Simulation summary

Crystal	Space group	Case	Theory	Remark	Result
MoSi2 (moly disilicide)	I4/mmm	V_Si–Cl complex, Cl next to 5 Mo and 9 Si, including the vacancy's formation, Cl taken from Cl2 gas, removed Si referred to the pure element	RPBE on rescaled r2SCAN geometries	not checked against measurements; vacancy energies converge slowly with the cell's size in this crystal	solution energy (without zero-point energy) 3.78 eV; solution energy (with zero-point energy from r2SCAN) 3.81 eV
rutile tin(IV) oxide	P4_2/mnm	substitutional nitrogen on the oxygen site adjacent to substitutional nitrogen on the oxygen site, charge -1, spin 1/2, about Cs symmetry, nucleus: Sn with 1 N at 2.01 Å and 5 O at 2.09 to 2.10 Å, 3.57 Å from the atom with the most spin	DFT-HSE06	-	net spin on the atom (in its Voronoi cell) -0.001 electrons; net s spin on the atom (in its PAW sphere) -0.001 electrons; net p spin on the atom (in its PAW sphere) -0.001 electrons
hydroxylated α-Al2O3(0001), with 5.1 terminal OH and 5.1 bridging OH per nm²	-	Cl atom (in ClH2Si; bonded to Si; accepting an H bond from O) of reacted SiH2Cl2 (split into ClH3OSi (with OH from the slab, with no bond to the surface) and Cl (on Al)), coverage 0.73 per nm²	PBEsol ΔSCF on r2SCAN+rVV10 geometries	its lab check passed, but had no case like this; other products may be lower	core-level Cl 2p3/2 binding energy (from the vacuum level of the adsorbate-free surface, calibrated to one measured line) 205.21 eV
a-InZnO (In:Zn = 1:3)	-	O atom (bonded to 2 In and 2 Zn; 3.16 Å from the defect) at an O vacancy holding one H (charge -1; as H on metal; the missing O was bonded to 1 In and 3 Zn; nearest metals Zn at 1.5 Å, Zn at 1.9 Å, In at 2.2 Å, Zn at 2.7 Å and Zn at 2.9 Å)	HSE06 on r2SCAN geometries	such values missed their lab check; a learned potential made the glass; it may ionize in a larger cell; metals trap two of the electrons, and in HSE06 such forms are almost never as stable as charge +1; the sign means little, as η is near 1	quadrupole coupling C_Q of ¹⁷O 0.90 MHz
reaction Ir(acac)3* → Ir(CH3C(O)CC(CH3)O)(acac)2* + H* on Ir(211) predosed with 5.5 CO per nm²	-	1.82 nm² cell, acac: acetylacetonate	harmonic transition-state theory on optB88-vdW//rev-vdW-DF2	the same calculation in rev-vdW-DF2 missed its lab check on clean surfaces' barriers; any barrier to entering the layer is left out; may be too fast, as any rise to the separated fragments isn't counted	log10 of the reaction probability per collision from the gas (300 °C, if the layer doesn't block it) 0.0
(101)-oriented alpha-cristobalite SiO2 with 4.9 Q3 Si-OH surface sites per nm²	-	band of the N-N stretch of NH2 bonded to N and Ru (mixed with the wag of NH2 bonded to N and Ru; one mode per cell) at the reacting site after the step O-Ru(EtCp)* + N2H4 → O-Ru(NHNH2)* + EtCpH (earlier: Ru(EtCp)(dmpd) binds at O-H and loses dmpd as Hdmpd; dmpd = 2,4-dimethylpentadienyl), 1.6 nm² cell	r2SCAN+rVV10	such values missed their lab check in r2SCAN+rVV10; the product may have lower forms	harmonic wavenumber 945 cm-1
a-In–Ga–Zn–O with cation ratio In:Ga:Zn = 2:1:2	-	O atom (bonded to 1 Ga and 2 Zn; 3.16 Å from the defect) at an O vacancy holding one H (charge +1; as H on metal; the missing O was bonded to 2 In and 1 Zn; nearest metals In at 2.0 Å, Zn at 2.1 Å, In at 2.1 Å, Zn at 2.9 Å and Ga at 3.6 Å)	LAK on r2SCAN geometries	such values missed their lab check; a learned potential made the glass	quadrupole coupling C_Q of ¹⁷O 3.83 MHz
reconstructed amorphous InGaZnO4 with OH, then OH replaced by Cl at 5.2 per nm²	-	recoil ejection of GaCl from the surface, kick along the outward normal to the group GaCl as a whole with ligands that it shared with its neighbours, which has 3 Ga-O and 1 Cl-In bonds to the surface and whose Ga lies 3.27 Å below the highest atom, 1.16 nm² cell at 0 K, one trajectory after a recoil of 15.49 eV	r2SCAN molecular dynamics	a learned potential made the glass	force pulling the GaCl back (at 97.3 fs) 1.88 eV/Å; force pulling the GaCl back (at 119.8 fs) 1.24 eV/Å; force pulling the GaCl back (at 145.3 fs) 0.54 eV/Å; force pulling the GaCl back (at 172.3 fs) 0.08 eV/Å; force pulling the GaCl back (at 199.3 fs) 0.07 eV/Å
2H-aluminium nitride	-	substitutional hafnium on the aluminum site adjacent to a nitrogen self-interstitial, charge +1, C1 but nearly Cs symmetry	DFT-r2SCAN	the structure changed as it relaxed	bond length N-N (at the defect) 1.358 Å; net spin moment 1 μB
gaseous Y(OMe)3	-	name: trimethoxoyttrium	r2SCAN-D4//ωB97X-D3(BJ)	not checked against measurements; this method's vertical and adiabatic electronic energies are in an impossible order, so at least one is poor	vertical ionization energy 8.25 eV; adiabatic ionization energy 8.32 eV
polar orthorhombic (Pca21) HfO2 with Al on 3.12% of the cation sites and P on 3.12% of the cation sites	-	stress-free, one quasi-random Hf30AlPO64 cell, lowest unconstrained path found for polarization reversal in 32 formula units	DFT (LDA)	not checked against measurements; a more distorted form of the stress-free polar phase is lower	switching barrier 23.9 meV per formula unit
zinc-blende InP	F-43m	Be on In's site next to Sn on In's site, charge 0, Cs symmetry, local vibrational mode: the highest of 6	RPBE at r2SCAN's lattice	-	harmonic wavenumber (64-site cell, one k-point) 487 cm-1